{"formula": "β-Si3N4", "sg": "P63/m", "case": "interstitial Pt, charge +1, spin 1/2, about Ci symmetry, nucleus: N with 3 Si at 1.77 Å and 1 Pt at 2.40 Å, 2.4 Å from the atom with the most spin, mean of 4 alike", "xc": "r²SCAN on HSE06 geometries", "¹⁴N nuclear quadrupole coupling constant [MHz]": -0.87, "net spin within the atom's Voronoi cell [electrons]": 0.081}